DFT results

With DFT (r2SCAN), we obtain for the (010) surface of Co2IrW (Cmcm) (8.9 Å film) an E_surf of 3.24 J m-2. Calculations on the (100) surface of CuLi5O4 (C2/m) (8.9 Å film) with TPSS (remark: doubtful: it includes the strain energy of another functional's geometry) yield an E_surf of 1.48 J m-2. With HISS, we obtain for the (010) surface of Ba2BiO6Sb (C2/m) (6.0 Å film) (remark: doubtful: it includes the strain energy of another functional's geometry) an E_surf of 0.71 J m-2. Calculations on the (100) surface of AuV5 (Cmmm) (8.7 Å film) with WC (remark: doubtful: it includes the strain energy of another functional's geometry) yield an E_surf of 2.70 J m-2. Calculations on the (110) surface of AgAl4Ni3 (P4/mmm) (4.1 Å film) with DFT (r2SCAN) yield an E_surf of 1.55 J m-2. With BLYP, we obtain for the (11-20) surface of CaSnO3 (R-3) (8.3 Å film) (remark: doubtful: it includes the strain energy of another functional's geometry) an E_surf of 0.95 J m-2. With DFT (PBEsol), we obtain for the (110) surface of ordered Ba0.5Sr1.5Cu (C2/m) (8.3 Å film) an E_surf of 0.57 J m-2. With hybrid DFT (HSE06), we obtain for the (100) surface of BrCl3Cs2Sn (I4mm) (11.0 Å film) an E_surf of 0.08 J m-2. Calculations on the (10-10) surface of Mn4NbZr (P-3m1) (12.5 Å film) with PET-OMat-S (machine-learned potential) yield an E_surf of 2.38 J m-2. With DFT-LDA, we obtain for the (010) surface of MgCdSSe (Cm) (8.3 Å film) (remark: doubtful: it includes the strain energy of another functional's geometry) an E_surf of 0.49 J m-2. Calculations on the (110) surface of AlIrMgTi (F-43m) (8.8 Å film) with r²SCAN+SOC yield an E_surf of 1.89 J m-2. Calculations on the (010) surface of Co3NiPd (Cmcm) (11.2 Å film) with DFT (r2SCAN) yield an E_surf of 1.73 J m-2.